First-principles data

[r2SCAN meta-GGA] rock-salt CaS (Fm-3m): Ca-projected ⟨ωph⟩ = 187 cm^-1, S-projected ⟨ωph⟩ = 216 cm^-1
[r2SCAN+U] MgVO2 (R-3m): Mg-projected ⟨ωph⟩ = 345 cm^-1, V-projected ⟨ωph⟩ = 267 cm^-1, O-projected ⟨ωph⟩ = 444 cm^-1
[r2SCAN meta-GGA] Cu2HgGeTeS3 (Cm): average phonon frequency ⟨ω⟩ = 168 cm^-1, Debye temperature θD from the average phonon frequency = 322 K, width of the largest phonon bandgap = 41 cm^-1, ZPVE = 31.2 meV atom⁻¹, constant-volume specific heat capacity at 298 K = 0.298 J/(g K)
[r2SCAN+rVV10] MnIn2Se3S (P1): Mn-projected ⟨ωph⟩ = 162 cm^-1, In-projected ⟨ωph⟩ = 124 cm^-1, Se-projected ⟨ωph⟩ = 143 cm^-1, S-projected ⟨ωph⟩ = 238 cm^-1
[r2SCAN+rVV10] ZrSnSeS3 (Pmn21): Zr-projected ⟨ωph⟩ = 134 cm^-1, Sn-projected ⟨ωph⟩ = 124 cm^-1, Se-projected ⟨ωph⟩ = 147 cm^-1, S-projected ⟨ωph⟩ = 234 cm^-1
[r2SCAN meta-GGA] Ba2SrO3 (Immm): Ba-projected ⟨ωph⟩ = 98 cm^-1, Sr-projected ⟨ωph⟩ = 129 cm^-1, O-projected ⟨ωph⟩ = 248 cm^-1
[r2SCAN meta-GGA] SrAlON (Pca21): Sr-projected ⟨ωph⟩ = 132 cm^-1, Al-projected ⟨ωph⟩ = 448 cm^-1, O-projected ⟨ωph⟩ = 349 cm^-1, N-projected ⟨ωph⟩ = 574 cm^-1
[r2SCAN+rVV10] YPSe2S2 (P-1): Y-projected ⟨ωph⟩ = 139 cm^-1, P-projected ⟨ωph⟩ = 393 cm^-1, Se-projected ⟨ωph⟩ = 143 cm^-1, S-projected ⟨ωph⟩ = 244 cm^-1
[r2SCAN meta-GGA] inverse spinel Mg2SnO4 (Imma): Mg-projected ⟨ωph⟩ = 335 cm^-1, Sn-projected ⟨ωph⟩ = 216 cm^-1, O-projected ⟨ωph⟩ = 459 cm^-1
[r2SCAN meta-GGA] Ca2MgSbO6 (P2_1/c): Ca-projected ⟨ωph⟩ = 186 cm^-1, Mg-projected ⟨ωph⟩ = 293 cm^-1, Sb-projected ⟨ωph⟩ = 192 cm^-1, O-projected ⟨ωph⟩ = 386 cm^-1
[r2SCAN+rVV10] Ag3VTe4 (P-43m): Ag-projected ⟨ωph⟩ = 100 cm^-1, V-projected ⟨ωph⟩ = 234 cm^-1, Te-projected ⟨ωph⟩ = 113 cm^-1
[r2SCAN+rVV10] Ba2ZnS3 (Pnma): Ba-projected ⟨ωph⟩ = 92 cm^-1, Zn-projected ⟨ωph⟩ = 140 cm^-1, S-projected ⟨ωph⟩ = 211 cm^-1